DFT results

Task: estimate the ωB97X-D3(BJ) result for gaseous As(NEtMe)2(OH)⁺ (doublet, cation of: bis(ethylmethylamino)(hydroxy)arsine).
Answer: Hirshfeld charge on As 0.48 e, least positive Hirshfeld charge on one ethylmethylamido ligand 0.10 e, most positive Hirshfeld charge on one ethylmethylamido ligand 0.48 e, OH group charge (Hirshfeld) -0.06 e, unpaired spin population on arsenic from Hirshfeld analysis 0.02 and lowest Hirshfeld spin population on one ethylmethylamido ligand 0.05